DFT (PBEsol) predicts that ErCo₂Si₂ (I4/mmm) (remark: doubtful) has a density of electronic states g(E) within roughly 0.2 eV on either side of the Fermi level of 1.123 states/eV per atom and a spin polarization ratio near the Fermi energy of -60.20 %.
DFT (PBEsol) gives a neutral gallium monovacancy (next to 6 Fe, 7 Ga and 1 Zr) in ZrFe₅Ga₇ (C2) (26-atom supercell, elemental reference states) (remark: doubtful: it relaxed to a cell whose proportions differ from the given one's by over 8%) a defect formation enthalpy ΔHf of 1.86 eV.